{"compound": "GeSbTe", "space_group": "Pnna", "method": "rVV10", "remark": "doubtful: the gap is so narrow that the bands may be inverted", "harmonic average of the effective mass of holes over crystal directions [m0]": 0.323}
{"compound": "ZnCr2Te4", "space_group": "Fd-3m", "system": "neutral Zn interstitial, 28-atom cell, from the pure elements", "method": "optB88-vdW", "remark": "doubtful: it includes the strain energy of another functional's geometry", "formation enthalpy [eV]": 1.52}
{"compound": "Th3N4", "space_group": "R-3m, no. 166", "system": "N-site P (3-fold site), 3.57% P", "method": "HSE06 hybrid DFT", "lattice constant a [angstrom]": 3.876, "c-axis length [angstrom]": 27.69, "mean distance between the dopant and its 3 nearest neighbours [angstrom]": 2.828, "relative change in mean atomic volume [%]": 2.164}
{"compound": "GaAlIn3P5", "space_group": "C2221, no. 20", "method": "DFT (PBEsol)", "remark": "doubtful: it relaxed to a cell whose proportions differ from the given one's by over 8%", "V/N [Å³ per atom]": 23.2}
{"compound": "Cr6AlP", "space_group": "Pm-3", "system": "neutral Cr-on-Al antisite, 32-atom cell, from the pure elements", "method": "MACE-MPA-0 (machine-learned potential)", "formation enthalpy [eV]": 0.15}
{"compound": "Au5Ag", "space_group": "P4/mmm", "system": "Cu substituting for Ag, 1 in 4", "method": "HSE06 hybrid DFT", "electronic density of states near the Fermi level (within about 0.4 eV) [states/eV per atom]": 0.238}
{"compound": "CuSrO4", "space_group": "P-1, no. 2", "method": "EV93", "remark": "doubtful", "conduction-band effective mass [m0]": 1.87}
{"compound": "Ni4Te3SO4", "space_group": "I4mm, no. 107", "method": "DFT (PBEsol)", "mass density [g/cc]": 6.077, "mean NN distance [angstrom]": 2.085, "lattice constant a [angstrom]": 5.283, "c-axis length [angstrom]": 13.97, "nearest-neighbor distance averaged over Te atoms [angstrom]": 2.499, "nearest-neighbor distance averaged over S atoms [angstrom]": 2.183}
{"compound": "FeTl2LiF6", "space_group": "Fm-3m, no. 225", "system": "neutral interstitial He atom, 30-atom cell, from the pure elements", "method": "r2SCAN meta-GGA", "formation enthalpy [eV]": 1.16}
{"compound": "AlB2-type NbB2", "method": "AM05", "electronic density of states near the Fermi level (within about 0.4 eV) [states/eV per atom]": 0.331}
{"compound": "Au3PdLa2Ge4", "space_group": "C222, no. 21", "method": "HSE06 hybrid DFT", "electronic density of states near the Fermi level (within about 0.4 eV) [states/eV per atom]": 0.331}
{"compound": "half-Heusler TiPtGe", "space_group": "F-43m", "system": "Se substituting for Ti, 1 in 8", "method": "AM05", "remark": "doubtful: it includes the strain energy of another functional's geometry", "substitution energy E_sub [eV]": 2.72}
{"compound": "BaMgGa3", "space_group": "I-4m2", "system": "(100) surface, 9.0 Å film", "method": "DFT (PBEsol)", "electronic density of states near the Fermi level (within about 0.2 eV) [states/eV per atom]": 0.483}
{"compound": "CuNi3(100) surface", "space_group": "Imm2, no. 44", "system": "7.4 Å film", "method": "r2SCAN meta-GGA", "electronic density of states near the Fermi level (within about 0.2 eV) [states/eV per atom]": 0.895, "spin polarization near the Fermi level [%]": -73.17, "max. atomic spin moment ms [Bohr magnetons]": 0.838}
{"compound": "ZnPd4Ti4(001) surface", "space_group": "I4/mmm, no. 139", "system": "7.6 Å film", "method": "MS0", "remark": "doubtful: it includes the strain energy of another functional's geometry", "surface formation energy [J/m²]": 1.95}
{"compound": "Sn8AgCu", "space_group": "C222, no. 21", "method": "r2SCAN meta-GGA", "electronic density of states near the Fermi level (within about 0.4 eV) [states/eV per atom]": 0.420, "excess enthalpy over a mechanical mixture of Ccce AgSn4 and Ccce CuSn4 [meV atom⁻¹]": 1.260}